Calculated properties

At the r2SCAN+rVV10 level, one magnesium atom on an unsupported GaSe monolayer with one selenium vacancy on the upper side (remark: not checked against measurements; a trap on the path costs more to leave; from below, a trap on the path costs more to leave; leaving the opening costs more) shows an activation energy for passing through the sheet from above, starting from the landing site of 0.71 eV and an E_a for penetration of the sheet from below, from the landing site of 0.52 eV.

At the RPBE on r2SCAN+rVV10 geometries level, one Zn atom on free-standing pristine monolayer 1H-WS2 (remark: not checked against measurements) shows an E_b for penetration through the sheet, from the landing site of 7.26 eV.

According to RPBE on r2SCAN+rVV10 geometries, single Pd adatom on a free-standing pristine 1H-MoS2 monolayer (remark: not checked against measurements; the top is a crossing of two electronic states; assumes that the spin changes freely) has an E_b for penetration through the sheet, from the landing site of 5.99 eV.

According to r2SCAN+rVV10, one molybdenum atom on free-standing monolayer 1H-WSe2 with oxygen in place of one selenium of the upper face (remark: not checked against measurements; assumes that the spin changes freely) has an activation energy for passing through the sheet from above, starting from the landing site of 0.99 eV and an E_a for penetration of the sheet from below, from the landing site of 0.83 eV.

According to HSE06+rVV10 on r2SCAN+rVV10 geometries, individual V atom on a free-standing 1H-MoS2 membrane with a defect cut from its upper face by removing one Mo and three S atoms bonded to it (remark: not checked against measurements; the top is a crossing of two electronic states; leaving the opening costs more) has an activation energy for passing through the sheet from above, starting from the landing site of 0.02 eV and an E_a for penetration of the sheet from below, from the landing site of 0.14 eV.

According to r2SCAN+rVV10, one gallium atom on an unsupported GaS monolayer with one sulfur vacancy on the upper side (remark: not checked against measurements) has an activation energy for passing through the sheet from above, starting from the landing site of 2.47 eV, an E_a for penetration of the sheet from below, from the landing site of 2.20 eV and an energy barrier for passing through the monolayer from its lowest-energy site of 2.71 eV.

According to HSE06+rVV10 on r2SCAN+rVV10 geometries, one Zn atom on free-standing pristine monolayer 1T-TiS2 (remark: not checked against measurements) has an E_b for penetration through the sheet, from the landing site of 2.09 eV.

At the HSE06+rVV10 on r2SCAN+rVV10 geometries level, one Au atom on free-standing monolayer 1H-WS2 with two neighbouring empty S columns (remark: not checked against measurements) shows an E_b for penetration through the sheet, from the landing site of 3.01 eV.

At the rev-vdW-DF2 on r2SCAN+rVV10 geometries level, one manganese atom on free-standing monolayer 1H-WS2 with oxygen in place of one sulfur of the upper face (remark: not checked against measurements; assumes that the spin changes freely) shows an activation energy for passing through the sheet from above, starting from the landing site of 3.02 eV and an E_a for penetration of the sheet from below, from the landing site of 2.56 eV.

At the HSE06+rVV10 on r2SCAN+rVV10 geometries level, free-standing defect-free graphene with one Cu adatom, at 4% biaxial tensile strain (remark: not checked against measurements) shows an E_b for penetration through the sheet, from the landing site of 7.22 eV.

According to RPBE on r2SCAN+rVV10 geometries, isolated Ti atom on defective free-standing ML 1H-WSe2 (one V_Se, upper Se sublayer) (remark: not checked against measurements; from below, a trap on the path costs more to leave) has an activation energy for passing through the sheet from above, starting from the landing site of 3.73 eV and an E_a for penetration of the sheet from below, from the landing site of 0.75 eV.

At the r2SCAN+rVV10 level, Ta adatom on freestanding h-BN monolayer with one missing hexagonal ring (six atoms) (remark: not checked against measurements; the atom falls into the opening, which then holds it; leaving the opening costs more) shows an E_b for penetration through the sheet, from the landing site of 0.00 eV.

At the rev-vdW-DF2 on r2SCAN+rVV10 geometries level, an isolated Cr atom on unsupported graphene with a divacancy whose rim has 4 C sites occupied by O (remark: not checked against measurements; may not be converged; assumes that the spin changes freely; leaving the opening costs more) shows an E_b for penetration through the sheet, from the landing site of 0.24 eV and an energy barrier for passing through the monolayer from its lowest-energy site of 1.26 eV.

At the RPBE on r2SCAN+rVV10 geometries level, Al adatom on freestanding pristine h-BN monolayer, biaxially stretched by 6% (remark: not checked against measurements) shows an E_b for penetration through the sheet, from the landing site of 2.94 eV.

At the HSE06+rVV10 on r2SCAN+rVV10 geometries level, Bi single atom on pristine 1T-phase PtSe2 monolayer, free-standing (remark: not checked against measurements) shows an E_b for penetration through the sheet, from the landing site of 2.86 eV.

According to r2SCAN+rVV10, lone calcium adatom on suspended monolayer graphene with a single C vacancy whose 3 bordering atoms are all nitrogen substitutionals (remark: not checked against measurements) has an E_b for penetration through the sheet, from the landing site of 5.34 eV.